DFT results

With r²SCAN+U+rVV10, we obtain for CrSn2F6 (C2/c) an average chromium spin moment with its induced spin polarisation included of 4 μ_B. With DFT (r2SCAN), we obtain for tetragonal Ti4MnRh (#123) an average manganese spin moment with its induced spin polarisation included of 1.16 μ_B.